1. amorphous HfO$_2$ surface at a coverage of 6.7 OH per nm², surface O atom (bonded to 2 H and Hf; donating 2 H bonds to O; 1.3 Å below the adsorbate-free surface's top heavy atom) beside reacted tBuCOOH (split into C5H9O2 (on Hf) and H (on O)), 0.84 nm⁻² coverage: r2SCAN on r2SCAN+rVV10 geometries (remark: one small patch, and a learned potential made the glass; other products may be lower) Q$_{Bader}$ of O (ground state) -1.41 e, Bader charge on core-ionised O, counting the hole's positive charge -0.88 e
2. amorphous Al2O3 with 7.2 OH per nm², O atom (in CHO2; bonded to C, and to Al of the surface) of reacted HCOOH (split into CHO2 (on Al) and H (on O)), coverage 0.90 per nm²: r2SCAN on r2SCAN+rVV10 geometries (remark: one small patch, and a learned potential made the glass; the surface is metastable, as it has a lower form; other products may be lower) Q$_{Bader}$ of O (ground state) -1.34 e, Bader charge on core-ionised O, counting the hole's positive charge -0.75 e, core-hole-induced increase in the adsorbate's Bader electron count (overestimates CT) 0.12
3. α-quartz silica in No. 154, oxygen-site arsenic (As$_\text{O}$), charge +1, atom: O with 2 Si at 1.66 to 1.67 Å, 2.6 Å from the defect: r²SCAN (remark: the ground state's spin is unsure) QTAIM atomic charge of O in the ground state -1.57 e, O Bader charge variation ΔQ with respect to the perfect lattice 0.05 e
4. pristine rutile TiO$_2$(110), surface O atom (bonded to 2 Ti, and to Si of the adsorbate; 0.1 Å above the adsorbate-free surface's top heavy atom) beside the adsorbed product of the step SiMe3(NMe2) → SiMe3* + NMe2*, 0.87 nm⁻² coverage: r2SCAN on r2SCAN+rVV10 geometries (remark: the product may have lower forms) Q$_{Bader}$ of O (ground state) -1.44 e, Bader charge on core-ionised O, counting the hole's positive charge -0.88 e